{"formula": "tetragonal HfTiFe4Al2", "sg": "P4/nmm, #129", "case": "2 + 2 superlattice", "xc": "TASK", "remark": "doubtful", "net spin moment [μB/atom]": 0.91}
{"formula": "cubic TiFeIrAl", "sg": "F-43m, #216", "xc": "rMS-RPBEl", "formation energy from the elements [eV atom⁻¹]": -0.86}